Computed values

## Pt$_{5}$InGe [P4/mmm]
DFT-PBEsol results
elastic constant C$_{33}$: 292.3 GPa
elastic constant C$_{44}$: 81.51 GPa
ν (Hill average): 0.349
polycrystalline longitudinal sound velocity: 4.295 km s⁻¹
isotropic aggregate V$_{S}$: 2.068 km s⁻¹
Debye temperature from elastic constants: 274.1 K

## La$_{2}$AgSi [Fm-3m]
DFT (r2SCAN) results
unit cell dimension a: 7.529 Å
ρ$_{calc}$: 6.440 g cm⁻³
average nearest-neighbour interatomic distance: 3.260 Å

## Cs2SnCl4I2 [I4/mmm]
BLYP results
formation enthalpy: -1.46 eV/atom

## ordered RbMg$_{0.5}$Cd$_{0.5}$F$_{3}$ [Fm-3m]
TPSSh results
computed electronic band gap: 6.49 eV

## CTe$_{2}$ [Cmce], at a pressure of 1.5 GPa
DFT (LDA) results
density of electronic states g(E) within roughly 0.2 eV on either side of the Fermi level: 0.206 states/eV per atom

## ordered Cd$_{0.25}$Mg$_{0.75}$Se [I-42m]
MACE-MPA-0 (machine-learned potential) results
elastic constant C$_{44}$: 24.72 GPa
ν (Hill average): 0.332
polycrystalline longitudinal sound velocity: 4.281 km s⁻¹
isotropic aggregate V$_{S}$: 2.146 km s⁻¹
Debye temperature from elastic constants: 236.5 K

## ordered Ga$_{0.5}$Al$_{0.5}$BP$_{2}$ [P3m1]
rVV10 results
remark: doubtful: it includes the strain energy of another functional's geometry
formation enthalpy: -0.19 eV/atom

## La$_{2}$Y$_{3}$PdPt [P-1], +1.5% equibiaxial strain in (001), other strain components zero
vdW-DF-cx results
density of electronic states g(E) within roughly 0.4 eV on either side of the Fermi level: 1.240 states/eV per atom

## Cu3GeTe2 [P63/mmc], on the lattice of Ni3GeTe2
rev-vdW-DF2 results
density of electronic states g(E) within roughly 0.4 eV on either side of the Fermi level: 0.393 states/eV per atom

## C$_{8}$H$_{10}$ [Pbca], (100) biaxial strain, ε = -1.5%
rVV10 results
remark: without LO-TO splitting
highest Γ-point phonon frequency: 3340 cm⁻¹

## La$_{4}$Al$_{2}$O [I4/mmm]
hybrid DFT (HSE06) results
atomic volume: 28.8 Å3/atom

## Zr2TiS4Se2 [Cm]
r2SCAN+D3(BJ) results
unit cell dimension a: 18.85 Å
cell length b: 3.631 Å
c lattice constant: 5.908 Å
ρ$_{calc}$: 4.242 g cm⁻³
average nearest-neighbour interatomic distance: 2.516 Å
β (conventional cell): 90.24 deg

## ZrNb2WC4 [C2/m]
vdW-DF-cx results
density of electronic states g(E) within roughly 0.2 eV on either side of the Fermi level: 0.398 states/eV per atom

## N [P6$_{3}$/mmc]
rev-vdW-DF2 results
remark: doubtful
hole eff. mass (directional harmonic avg.): 3.211 m₀

## Ba$_{2}$AgAu$_{4}$Sb$_{3}$ [P-4m2], +0.75% uniaxial deformation along [110]
hybrid DFT (HSE06) results
density of electronic states g(E) within roughly 0.2 eV on either side of the Fermi level: 0.226 states/eV per atom

## CuNCO [Pm]
rev-vdW-DF2 results
m$_{e}$*: 0.70 m₀

## C$_{10}$H$_{2}$CuF$_{12}$O$_{4}$ [P-1], at a pressure of 2 GPa
rVV10 results
lowest ω$_{opt}$(Γ) (< 0 if imaginary): 41.02 cm⁻¹

## MnFeCo$_{3}$Ni$_{3}$ [P4mm]
DFT (LDA) results
magnetization M: 1.17 μ_B/atom

## Cu3IrIn8 [Pm-3m]
hybrid DFT (HSE06) results
atomic volume: 21.3 Å3/atom

## TaTiCo2 [Pmmm], P4/mmm order
DFT-PBEsol results
power reflection coefficient at 589 nm: 52.25 %
refractive index n (λ = 589 nm): 4.193
imaginary part of the refractive index at 589 nm: 2.856
refractive index n (λ = 193 nm): 0.839
imaginary part of the refractive index at 193 nm: 2.599

## MnTaMoIr [P42/mmc]
DFT (r2SCAN) results
remark: doubtful
density of electronic states g(E) within roughly 0.4 eV on either side of the Fermi level: 0.490 states/eV per atom
spin polarization P close to the Fermi level: 51.96 %
highest spin magnetic moment among all atomic sites: 3.659 μB
element-resolved orbital moment for the most magnetic element: 0.057 μB
relative energy E$_{rel}$ (reference: F-43m ordering): -51.54 meV atom⁻¹

## ordered Sn$_{0.0625}$Ge$_{0.125}$Si$_{0.8125}$ [P-42m]
MACE-MPA-0 (machine-learned potential) results
K$_{0}$: 80 GPa

## PbZrO$_{3}$ [Amm2], -1.5% uniaxial deformation along [001]
hybrid DFT (HSE06) results
computed electronic band gap: 3.68 eV

## MnFe$_{3}$Pd$_{3}$Ni [Pmm2], (001) biaxial strain, ε = +2.4%
DFT (r2SCAN) results
longest Ni–neighbour distance in the first coordination sphere: 2.789 Å
ε$_{⊥}$ (normal to the (001) plane): -1.621 %

## RbY$_{2}$TlSe$_{4}$ [P-6m2], (11-20) biaxial strain, ε = +2%
LAK results
remark: doubtful
m$_{e}$*: 0.86 m₀

## Ti2PBi [P63/mmc]
DFT (r2SCAN) results
formation enthalpy: -0.86 eV/atom

## NiNb [Pm-3m]
DFT (LDA) results
atomic volume: 13.7 Å3/atom

## ZrNb$_{2}$WS$_{8}$ [P3m1]
r2SCAN+D3(BJ) results
atomic volume: 19.8 Å3/atom

## Zr$_{3}$TaIn$_{2}$C$_{2}$ [P3m1]
RPA@r2SCAN results
formation enthalpy: -0.73 eV/atom

## Ta2MnPd9 [I4/mmm], +2.4% uniaxial strain along [100], other dimensions held
hybrid DFT (HSE06) results
remark: not the ground state
magnetization M: 0.43 μ_B/atom

## Ti2InN [P63/mmc], -2.4% uniaxial strain along [1-100]
LAK results
density of electronic states g(E) within roughly 0.2 eV on either side of the Fermi level: 0.486 states/eV per atom

## HfNb$_{2}$AlC$_{2}$ [P6$_{3}$/mmc]
PET-OMAD-S (machine-learned potential) results
G$_{Hill}$: 118.0 GPa
isotropic Young's modulus in the Voigt–Reuss–Hill (VRH) scheme: 289.0 GPa
elastic constant C$_{11}$: 319.1 GPa
elastic constant C$_{12}$: 91.30 GPa
elastic constant C$_{13}$: 113.7 GPa
elastic constant C$_{33}$: 299.2 GPa